DFT results

crystal; symmetry; case; functional; remark; result
3C-SiC; F-43m; vacancy of Si, 3C polytype, charge +1, spin 1/2, about C2v symmetry, nucleus: C with 4 Si at 1.89 to 1.90 Å, 5.43 Å from the atom with the most spin, mean of 4 alike; r2SCAN on HSE06 geometries; "a lower, rearranged state exists; the state is in doubt; may be spin-contaminated; in a test radical the isotropic part was over 25% off the all-electron value"; "¹³C isotropic hyperfine parameter a_iso -11.8 MHz; ¹³C anisotropic hyperfine parameter b (A∥ = a + 2b) -2.05 MHz"
cubic diamond (C); -; V_C defect, charge +1, spin 1/2, about C2v symmetry, nucleus: C with 4 C at 1.53 to 1.55 Å, 2.42 Å from the atom with the most spin, mean of 2 alike; hybrid DFT (HSE06); -; "¹³C isotropic hyperfine parameter a_iso 26.3 MHz; ¹³C anisotropic hyperfine parameter b (A∥ = a + 2b) 4.16 MHz; spin density integrated over the atom's Voronoi cell 0.031 electrons; N_s↑ − N_s↓ in the atom's PAW sphere 0.004 electrons; p-orbital spin population in the atom's PAW sphere 0.021 electrons"
α-Al2O3; R-3c, no. 167; C_Al-N_O complex, charge +1, spin 1/2, about C1 symmetry, nucleus: C with 2 O at 1.31 Å and 1 N at 1.33 Å, part of the defect, 1.33 Å from the atom with the most spin; r2SCAN on HSE06 geometries; "this charge is never the stable one; in a test radical the isotropic part was over 25% off the all-electron value"; "¹³C isotropic hyperfine parameter a_iso -24.7 MHz; ¹³C anisotropic hyperfine parameter b (A∥ = a + 2b) 2.07 MHz"
monoclinic ZrO2; P21/c; C on O's site, charge +3, spin 1/2, on the O site with 3 Zr at a mean 2.09 Å, about C1 symmetry, nucleus: C with 2 O at 1.38 to 1.39 Å and 3 Zr at 2.33 to 2.64 Å, part of the defect and with the most spin; r2SCAN on HSE06 geometries; in a test radical the isotropic part was over 25% off the all-electron value; "¹³C isotropic hyperfine parameter a_iso 135 MHz; ¹³C anisotropic hyperfine parameter b (A∥ = a + 2b) 58.1 MHz"
monoclinic HfO2; -; C_O-Si_Hf complex, charge +1, spin 1/2, on the O site with 4 Hf at a mean 2.20 Å, about C1 symmetry, nucleus: C with 1 O at 1.44 Å, 1 Si at 1.85 Å and 2 Hf at 2.37 to 2.75 Å, part of the defect and with the most spin; r2SCAN on HSE06 geometries; "this charge is never the stable one; in a test radical the isotropic part was over 25% off the all-electron value"; "¹³C isotropic hyperfine parameter a_iso 169 MHz; ¹³C anisotropic hyperfine parameter b (A∥ = a + 2b) 71.2 MHz"